LAK on r²SCAN geometries run on amorphous oxide with a metal composition of In:Ga:Zn = 2:1:2, In atom (bonded to 4 O at 1.99 to 2.10 Å), quenched sample no. 6, free of defects (remark: such values missed their lab check, which had only other elements; a learned potential made the glass; the sign means little, as η is near 1) finished: ¹¹⁵In C_Q = -222 MHz
DFT-HSE06 run on rock-salt PbSe in Fm-3m, Br on Se's site, with the pure elements as reservoirs (remark: not checked against measurements) finished: formation energy for E_F in the middle of the band gap = -0.38 eV, ground-state defect charge for E_F − E_V = E_g/2 = 1 e, formation energy (charge +1, Fermi level at VBM) = -0.74 eV
harmonic transition-state theory on optB88-vdW//rev-vdW-DF2 run on O2* dissociation to 2 O* on Cp/Ir(111) at 1.9 Cp/nm², surface cell area 1.61 nm² (remark: the same calculation in rev-vdW-DF2 missed its lab check on clean surfaces' barriers; the layer has a lower arrangement that the search missed) finished: log10(k_rev/s⁻¹) at 300 °C, per site at unit coverages = -6.4
transition-state theory on ωB97M-V//r²SCAN+rVV10 run on (0001) face of beta-Si3N4 bearing 6.0 fluorine atoms and 6.0 NH per square nanometer, ligand transfer F* + Ga(NMe2)3 → NMe2* + GaF(NMe2)2, which hands NMe2 to a top Si atom (originally bonded to 3 N and 1 F), 1.50 nm² surface cell (remark: r2SCAN+rVV10 missed its lab check on barriers) finished: log10 k (k in s⁻¹) at 150 °C, starting from the adsorbed state = -1.5, log10 k (k in s⁻¹) at 250 °C, starting from the adsorbed state = 0.9, log10 k (k in s⁻¹) at 350 °C, starting from the adsorbed state = 2.5
LAK on r²SCAN geometries run on amorphous In-Ga-Zn oxide (In:Ga:Zn = 10:1:1), O atom (bonded to 3 In; to 4 In without the defect; 1.80 Å from the defect) at interstitial H (charge -1; as a hydroxyl; nearest metals In at 2.6 Å, In at 2.6 Å, In at 2.8 Å, In at 2.9 Å and Zn at 2.9 Å) (remark: such values missed their lab check; a learned potential made the glass; metals trap two of the electrons, and in HSE06 such forms are almost never as stable as charge +1; includes a lasting rearrangement of the glass) finished: ¹⁷O C_Q = 3.04 MHz
DFT-r2SCAN run on C in Fd-3m, cubic, Li on a lattice site (Li_C), spin state with total moment 1 μB for defect charge -2 and 0 μB for defect charge -3 (remark: an unsure charge correction; such energies were too low in their lab check) finished: vertical transition energy for radiative electron capture, initial charge state -2 = 0.28 eV, E_opt (vertical), electron photoionization to the conduction band from charge -3 = 0.67 eV, photon energy of vertical emission on hole capture at charge -3, if radiative = 3.69 eV, Franck-Condon photoionization energy for hole release from charge -2 = 4.08 eV
B2GP-PLYP-D3(BJ)//ωB97X-D3(BJ) run on gas-phase dissociative ionization e⁻ + MgCp(NEt2) → MgCp + NEt2⁺ (rearranged) + 2 e⁻ (remark: not checked against measurements) finished: thermochemical reaction threshold ΔE(0 K) = 8.10 eV
transition-state theory with Eckart tunneling on PW6B95-D3(BJ)//ωB97X-D3(BJ) run on gas-phase abstraction Cu(P(CH3)3)Cp + Cl → Cu(P(CH2)(CH3)2)Cp + HCl (remark: not checked against measurements; overstated, as the saddle lies below the reactants; the pair may be trapped as a complex) finished: log10 k at 100 °C (high-pressure limit, k in cm³ molecule⁻¹ s⁻¹) = -9.4, log10 k at 200 °C (high-pressure limit, k in cm³ molecule⁻¹ s⁻¹) = -9.3, log10 k at 300 °C (high-pressure limit, k in cm³ molecule⁻¹ s⁻¹) = -9.3, log10 k at 400 °C (high-pressure limit, k in cm³ molecule⁻¹ s⁻¹) = -9.3
DFT-r2SCAN run on diamond-cubic Ge in Fd-3m, Al on Ge's site next to interstitial Li, at the measured lattice, charge 0, atom: Ge with 3 Ge at 2.44 to 2.48 Å, 1 Al at 2.48 Å and 1 Li at 2.80 Å, 2.5 Å from the defect finished: net Bader charge on Ge in the ground state = -0.54 e, Bader charge difference Δq of Ge (defective minus pristine crystal) = -0.54 e
HISS run on diamond cubic Si in Fd-3m, cubic, pair made of Sb on a lattice site and As on a lattice site (Sb_Si–As_Si), spin state with total moment 1 μB for defect charge +1 and 0 μB for defect charge 0 (remark: it has rearranged away from the named sites; the pair isn't bound at some charges; from an extrapolated curve; such values missed their lab check) finished: Franck–Condon energy E_FC in final charge state 0, from the ground-state geometry of initial charge state +1 = 0.29 eV
RPBE//r²SCAN+rVV10 run on (111) surface of cubic bixbyite In2O3, initially clean, following adsorption of 5.1 HBr nm⁻², removal of one surface atom as InBr3(g), 1.78 nm² surface cell (remark: not checked against measurements; a rebuilt layer, which a real surface needn't reach; an upper bound) finished: ΔE_removal at the most favorable site found, with any ligands drawn from the surface = 0.77 eV
ωB97M-V/SMD//B3LYP-D4 run on wet-etch step in which H2O2 cleaves the Sc-N bond of ScCl2(H2O)-NHSc(OH)2(H2O), a cluster representing ScN, in water without breaking its own O-O bond, alternative path (not the lowest found) with the incoming ligand adding to the metal first, 3 extra explicit waters, 1 M etchant (remark: this method missed its lab check; the metal has fewer neighbors than in many solids, so may react far more easily than its film; the metal may hold too few waters; ωB97M-V's barriers on metals are below measured ones; forms with a further bridge, which can be much lower, were left out) finished: overall free-energy barrier ΔG‡ (25 °C, largest climb from the reactants or any earlier minimum) = 62.0 kJ mol⁻¹